In-Zn-O in the amorphous phase (In:Zn at. ratio 1:3), Zn atom (bonded to 4 O; 3.81 Å from the defect) at an O vacancy (charge 0; the missing O was bonded to 1 In and 3 Zn; nearest metals Zn at 1.5 Å, Zn at 1.5 Å, In at 2.1 Å, Zn at 2.5 Å and Zn at 3.0 Å) by r²SCAN (remark: such values missed their lab check; a learned potential made the glass; it may ionize in a larger cell) -> quadrupole coupling C_Q of ⁶⁷Zn -22.3 MHz, field-gradient asymmetry η 0.65